Computed values

According to DFT-r2SCAN, Gd2S3O12 (R-3c, rhombohedral) has a magnetic moment at the Gd site of 6.86 Bohr magnetons.
According to DFT-r2SCAN, TiPu3Ca4N8 (R-3m, rhombohedral) has a magnetic moment at the Pu site of 3.66 Bohr magnetons and a magnetic moment at the Ti site of 0.14 Bohr magnetons.
According to DFT-r2SCAN, RhFe3Sc2 (P6_3/mmc, hexagonal) has a magnetic moment at the Sc site of -0.58 Bohr magnetons, a magnetic moment at the Fe site of 2.73 Bohr magnetons and a magnetic moment at the Rh site of 0.59 Bohr magnetons.
According to DFT-r2SCAN, Ta4Ti (R-3m, rhombohedral) has a magnetic moment at the Ti site of 0.33 Bohr magnetons.